First-principles data

Ta2Se (P4/nmm), Nb substituting for Ta (8-fold site), 1 in 16 by r2SCAN+D3(BJ) -> unit-cell parameter a 3.368 Å, c 9.902 Å, average bond length at the dopant site (8 nearest neighbors) 2.782 Å, relative change in mean atomic volume -0.069 %
trigonal TaSiC2 (P3m1, #156), (11-20) surface, 8.0 Å thick layer by DFT (LDA) -> density of electronic states g(E) within roughly 0.2 eV on either side of the Fermi level 0.257 states/eV per atom
rock-salt HfC (Fm-3m) by PET-OMat-S (machine-learned potential) -> atomic volume 12.5 Å³ per atom
LaNiZnSi (Cmmm) by DFT-PBE -> density of electronic states g(E) within roughly 0.2 eV on either side of the Fermi level 0.778 states/eV per atom, polycrystalline shear modulus in the Voigt-Reuss-Hill approximation 38.19 GPa, VRH-averaged elastic modulus E 100.4 GPa